Calculated properties

binary-encounter-Bethe (BEB) theory on Hartree-Fock orbitals with an ωB97M-V threshold predicts that gaseous COBr2 (name: carbonyl bromide) (remark: this method missed its lab check) has a peak electron-impact total ionization cross section (TICS) of 9.88 Å².